Simulation summary

[HSE] MoNb3S7Se in R3m, no. 160, neutral S monovacancy (V_S) (site 7 of 7), 36 atoms per supercell: density of states within about 0.4 eV of the Fermi energy = 0.398 states/eV per atom
[rSCAN] ScFe2SiC in Cmcm: computed energy band gap = 0.00 eV
[GGA-PBEsol] AgAl4Cu3La2 in P-4m2, no. 115, neutral Al monovacancy (V_Al) (site 3 of 3), 30 atoms per supercell: density of states within about 0.4 eV of the Fermi energy = 0.653 states/eV per atom
[GGA-PBEsol] (110)-oriented MgSc4Zr surface in P4/mmm, no. 123, 11.3 Å thick film: surface energy σ = 1.26 J/m²
[GGA-PBEsol] PrSn3, slab model of the (111) surface, ~8 Å thick, outermost Sn replaced by Pb: magnetic moment = 0.59 Bohr magnetons per atom
[GGA-PBEsol] InPt2Sn3Sr2 in P1, no. 1: volume per atom = 24.2 Å3/atom
[MACE-MPA-0 (machine-learned potential)] Al3MnSi2Y3 in P-62m, no. 189 (remark: not the ground state): bulk elastic modulus = 83 GPa
[GGA-PBEsol] In3Li2NaNb3Rh3 in Imm2, no. 44: transverse elastic wave velocity in the polycrystal = 2.799 km s⁻¹, Debye temperature from elastic constants = 370.6 K
[TM] YAu in Cmcm: computed energy band gap = 0.00 eV
[MACE-MPA-0 (machine-learned potential)] TaNbCo in Fmmm: lowest ω_opt(Γ) (< 0 if imaginary) = 97.84 cm-1
[DFT-LDA] In3GaTe2Se2 in Pm, sheet, 1 layer (remark: doubtful): VBM depth below vacuum = 5.81 eV
[r²SCAN-L] AgPd3Se6 in R3, no. 146, neutral Se-on-Pd antisite (Se_Pd) (site 2 of 3), 40 atoms per supercell: density of states within about 0.4 eV of the Fermi energy = 0.497 states/eV per atom
[r²SCAN+D3(BJ)] ordered In0.8Al0.2As0.6Sb0.4 in R3m, no. 160, Te incorporated on the Sb sublattice (Te_Sb) (next to 4 In), site fraction 1/8: ΔE_sub = 0.03 eV
[HSE] ordered Hf0.75Ti0.25SSe, Nb incorporated on the Hf sublattice (Nb_Hf) (site 2 of 3) in a sheet, site fraction 1/9: CBM depth below vacuum = 5.26 eV
[r²SCAN] Ag7Al in P-1, no. 2, neutral Ag self-interstitial (Ag_i), 24 atoms per supercell: maximum host-atom displacement Δr_max = 2.115 angstrom
[GGA-PBEsol] (100)-oriented ordered Mg0.5Zn0.5O surface in P4/nmm, no. 129, 4.5 Å thick film: surface energy σ = 2.08 J/m²
[GGA-PBEsol] normal spinel magnesium aluminate, Lu incorporated on the Mg sublattice (Lu_Mg), site fraction 1/8: ΔE_sub = 2.20 eV
[r²SCAN] (100)-oriented ordered Mg0.25Cd0.25Zn0.5O surface in I-4m2, no. 119, 6.6 Å thick film: VBM depth below vacuum = 4.62 eV
[HSE] TiTa2NbC4 in P4mm, (110) surface, 6.6 Å film (remark: doubtful): density of states within about 0.2 eV of the Fermi energy = 0.164 states/eV per atom
[GGA-PBEsol] Al7As2P5 in R3m, no. 160, neutral As monovacancy (V_As) (site 1 of 2), 56 atoms per supercell (remark: doubtful: the moment doesn't fit the electron count, so bands are partly filled on this k-mesh): computed energy gap between occupied and unoccupied states = 0.000 eV
[r²SCAN] (010)-oriented Ge4HfSc surface in Amm2, no. 38, 3.8 Å thick film: density of states within about 0.2 eV of the Fermi energy = 0.345 states/eV per atom
[r²SCAN] Li2HgSnTe4 in I-42m, Sb substituting for Sn, 1 in 4: cell parameter a = 6.433 angstrom, c = 12.84 angstrom, mean dopant–neighbour distance over the 4 closest atoms = 2.859 angstrom, change in cell volume per atom = 0.742 %
[MGGAC] (010)-oriented Ag2Pd3Sn surface in Cmmm, no. 65, 6.1 Å thick film: vacuum work function = 4.37 eV
[r²SCAN] FeCoPt4Ni6 in Immm: volume per atom = 12.5 Å3/atom